r²SCAN run on Y2O2Se (P-3m1, no. 164) finished: mean atomic volume = 17.3 Å³ per atom
r2SCAN+rVV10 run on GaCuTe2 (R3m, no. 160) finished: mean atomic volume = 27.1 Å³ per atom
r²SCAN run on WLa3N5 (I4/mcm, no. 140) finished: mean atomic volume = 15.8 Å³ per atom
r²SCAN run on Li5NCl2 (R-3m, no. 166) finished: mean atomic volume = 13.5 Å³ per atom